HSE06 gives P_{Si}–O_{i} in 4H-carborundum [P6_3mc, #186] (4H polytype, charge 0, spin 1/2, on the hexagonal site of Si, about Cs symmetry, nucleus: Si with 4 C at 1.88 to 1.90 Å, 2.71 Å from the atom with the most spin, mean of 2 alike) (remark: this charge is never the stable one; the isotropic part lacks core polarization) a ²⁹Si A-tensor principal component of least magnitude of -29.3 MHz, a median-magnitude eigenvalue of A(²⁹Si) of -29.4 MHz and a largest-magnitude principal value of the ²⁹Si hyperfine tensor of -31.8 MHz.

HSE06 predicts that B_{Si}–S_{Si} in elemental silicon (charge 0, spin 1/2, about C3v symmetry, nucleus: Si with 4 Si at 2.35 to 2.38 Å, 3.79 Å from the atom with the most spin, mean of 6 alike) (remark: probably depends on the cell's size; the isotropic part lacks core polarization) has a ²⁹Si A-tensor principal component of least magnitude of -8.43 MHz, a median-magnitude eigenvalue of A(²⁹Si) of -8.64 MHz and a largest-magnitude principal value of the ²⁹Si hyperfine tensor of -11.4 MHz.